Calculated properties

crystal; space group; system; method; remark; enthalpy of formation [eV atom⁻¹]; experimental value
ZnNa2SiS4; #7; -; N12; doubtful: it includes the strain energy of another functional's geometry; -0.9; -
Ga2BaB2O7; #63; -; DFT-LDA; doubtful: it includes the strain energy of another functional's geometry; -2.6; -
potassium tantalum bromide (K2TaBr6); #225; -; r2SCAN meta-GGA; -; -1.6; -
barium iridium oxide (Ba2IrO6); #225; -; r2SCAN meta-GGA; -; -1.7; -
Sb2AgTe4; #156; -; HSE06 hybrid DFT; doubtful: it includes the strain energy of another functional's geometry; 0.1; -
barium niobium oxide (Ba3NbO5); #71; -; vdW-DF-C09; doubtful: it includes the strain energy of another functional's geometry; -3.1; -
intermetallic La2Ni4GaAl3; #115; -; AM05; -; -0.5; -
Mo3S3Se2Te; Cm; -; PET-OMat-S (machine-learned potential); doubtful: it includes the strain energy of another functional's geometry; -0.7; -
Rb2MgPo2; Ibam; -; DFT (PBEsol); -; -0.9; -
intermetallic ScPtCuIn; #216; -; DFT (PBEsol); -; -0.7; -
Ag2GeS3; #36; -; DFT-LDA; doubtful: it includes the strain energy of another functional's geometry; -0.3; formation enthalpy = -198 kJ/mol (298 K, EMF)
BaAlO3; Pm-3m; -; DFT-LDA; -; -3.0; -
intermetallic ScPd6Sn2; #189; -; r²SCAN-L; -; -0.6; -
europium cobalt arsenide (EuCo4As3); #123; -; r2SCAN meta-GGA; doubtful: it includes the strain energy of another functional's geometry; -0.4; -
intermetallic MnPd5; #38; -; PET-OMat-S (machine-learned potential); -; -0.2; -
SbAlPAs; #8; -; DFT (PBEsol); -; -0.1; -
intermetallic Nb2Co3Cu; #166; -; LAK; doubtful: it includes the strain energy of another functional's geometry; 0.3; -
Sr2Ti2As2OF2; I4/mmm; -; r2SCAN meta-GGA; -; -2.6; -
intermetallic CrIr2; #63; -; DFT (PBEsol); -; -0.2; -
mercury tin zinc telluride (HgSnZn2Te4); #12; -; MACE-MPA-0 (machine-learned potential); -; -0.2; -
CdSiCl6; #148; -; DFT (PBEsol); -; -1.0; -
mercury zinc telluride (HgZn2Te3); #8; Cm order; DFT-LDA; doubtful: it includes the strain energy of another functional's geometry; -0.3; -
scandium iron zinc germanide (Sc2FeZn4Ge2); #139; -; DFT-LDA; doubtful: it includes the strain energy of another functional's geometry; -0.3; -
titanium tin phosphide (Ti2SnP); #194; -; PET-OMat-S (machine-learned potential); -; -0.8; -